Computed values

According to r2SCAN+rVV10, Ge2TeSe2 in Cc, monoclinic has a ρ of 4.07 g/cm3, an energy relative to the most stable decomposition products of 143 meV atom⁻¹ and an energy of cohesion of 3.27 eV per atom.